Simulation summary

Within r2SCAN meta-GGA, a neutral vacant Mg site in V10Mg11O21 (space group C2/m, no. 12) is found to have a net moment change per monovacancy (ΔM_vac) of 0.26 μB. ZnCa2GeO5 (space group Pnma, no. 62) was studied in r2SCAN meta-GGA, where its shear modulus G equals 62 GPa and its Young's modulus of elasticity equals 162 GPa. Within HSE06 hybrid DFT, AlGaTbNdO6 (space group P21, no. 4) is found to have an electronic contribution to the dielectric constant of 3.99, a min. optical phonon freq. (Γ point) of 96 1/cm and a top of the phonon spectrum at Γ with the LO–TO correction applied of 726 1/cm. The (0001) surface of CrGe3Te5 (space group P3m1, no. 156) was studied in r2SCAN+rVV10, where its γ_surf equals 0.18 J/m². CaBaH4 (space group P4/nmm, no. 129) was studied in r2SCAN meta-GGA, where its crystal density equals 3.18 g/cm3 and its atomization energy per atom equals 2.87 eV per atom. Within r2SCAN meta-GGA, the (10-10) surface of Ta7Nb12N20 (space group P63/mmc) is found to have a γ_surf of 2.40 J/m². Ba5O4F2 (space group P-3m1, no. 164) was studied in r2SCAN+rVV10, where its magnetic moment per atom equals 0.00 μ_B/atom. Within rev-vdW-DF2, 3R-tantalum disulfide is found to have a formation energy of -1.13 eV per atom. Measurements on TaS2 (hexagonal) find a formation enthalpy of -354 kJ/mol, or -1.223 eV/atom (298 K). Within r2SCAN meta-GGA, MgSeO4·2H2O (space group I-43d) is found to have a theoretical Eg of 4.76 eV. TiRh2Ge (space group I4/mmm, no. 139) was studied in r2SCAN meta-GGA, where its magnetic moment per atom equals 0.00 μ_B/atom. The (11-3) surface of GaIr2 (space group P2/m, no. 10) was studied in r2SCAN meta-GGA, where its work function equals 5.11 eV. A Sb dopant on a Te site in Mg2LiCsTe3 (space group P2221, no. 17) was studied in the study of a defect (r2SCAN+rVV10, against HSE06's band edges, with one trapped carrier's self-interaction removed), where its defect formation enthalpy at mid-gap EF under the growth conditions most favourable to the defect equals 0.15 eV. ZrHfCa3O7 (space group P21, no. 4) was studied in r2SCAN, of the electrons alone, at long wavelengths, where its birefringence Δn equals 0.019 and its optical index n equals 1.982. Within r2SCAN meta-GGA, MoWInO4 (space group P1, no. 1) is found to have a mean atomic volume of 15.3 Å³/atom. Han purple (BaCuSi2O6) (space group I4/mmm, no. 139) was studied in harmonic phonons (r2SCAN, with PBEsol+U's Born charges), where its r2SCAN wavenumber of the lowest Γ-point optical phonon (negative when imaginary) equals -24 1/cm, its max. phonon frequency at q = 0 (r2SCAN, without NAC) equals 1099 1/cm, its minimum r2SCAN phonon frequency at cell-doubling zone-boundary points (negative if imaginary) equals -94 1/cm, its largest-magnitude imaginary frequency in the r2SCAN phonon spectrum (shown as negative, 0 if none) equals -94 1/cm and its highest lattice vibrational frequency from the r2SCAN meta-GGA equals 1154 1/cm. Within HSE06 hybrid DFT, MnWO4 (space group P2/c) is found to have a theoretical Eg of 3.17 eV. Within r2SCAN+U, Ba6CaNi2W3O18 (space group P-3m1) is found to have a crystal density of 7.33 g/cm3 and an energy relative to competing phases of 6 meV/atom. Within HSE06 hybrid DFT, Cs2NiTe3 (space group Cmcm) is found to have a theoretical min. direct gap of 1.28 eV and a theoretical energy gap including spin-orbit interaction of 1.21 eV. Within r2SCAN+rVV10, SnIn4Mg4Te12 (space group C2, no. 5) is found to have a formation energy of -0.59 eV per atom. Within r2SCAN meta-GGA, the (20-1) surface of La2O3 (space group C2/m) (remark: on (20−1), next to La and O) is found to have a r2SCAN activation energy for H2 dissociation from the gas phase of 0.29 eV, a r2SCAN H2* dissociation barrier of 0.38 eV, a r2SCAN transition-state energy for H2 dissociation of 0.29 eV and a r²SCAN co-adsorption energy of adjacent H2 fragments of 0.24 eV. CrRu12Ge10As (space group P3) was studied in r2SCANh, where its magnetic moment per atom equals 0.00 μ_B/atom. Mg2Si2As3P (space group C2, no. 5) was studied in r2SCAN meta-GGA, where its shear modulus G equals 34 GPa and its Young's modulus of elasticity equals 87 GPa. Al7Mg2Li3Sb4Te8 (space group P1, no. 1) was studied in the study of doping limits (r2SCAN+rVV10, against HSE06's band edges), where its p-type pinning energy relative to the VBM equals 0.93 eV, its depth of the n-type pinning level below the bottom of the conduction band equals 0.61 eV and its minimum of the electron and hole doping limits equals 0.61 eV. The (111) surface of V4Ag2CaO12 (space group P4/nbm, no. 125) was studied in r2SCAN meta-GGA, where its γ_surf equals 0.52 J/m². AlGaCo (space group Pnma, no. 62) was studied in r2SCAN meta-GGA, where its magnetic moment per atom equals 0.00 μ_B/atom. Within r2SCAN meta-GGA, ZnAl2SnN4 (space group Pc) is found to have a mean atomic volume of 11.8 Å³/atom. Bi17RhMg18BaNa17 (space group Cm, no. 8) was studied in r2SCAN+rVV10, where its formation energy equals -0.49 eV per atom. Cu3NaGe4O12 (space group Im-3, no. 204) was studied in r2SCAN meta-GGA (remark: the magnetic order is undecided), where its maximum local magnetic moment equals 0.47 μB, its μ0M equals 0.13 T, its magnitude of the spin polarization at the Fermi level equals 100 % and its energy gain of the FM state over the most stable alternative spin configuration equals 1 meV per magnetic atom. Within r2SCAN+rVV10, Ba3Al2As4 (space group C2/c) is found to have a formation energy of -1.18 eV per atom. Within r2SCAN meta-GGA, AgTlF2 (space group Pnma, no. 62) is found to have a crystal density of 8.55 g/cm3, an energy relative to competing phases of 44 meV/atom and an atomization energy per atom of 3.17 eV per atom. Within DFT (PBEsol), CdTe2 (space group Pnnm, no. 58) is found to have an elongation of the equilibrium crystal shape of 1.09. Within r2SCAN+rVV10, the (100) surface of KLiAgSbSe4 (space group I-4) is found to have a γ_surf of 0.32 J/m².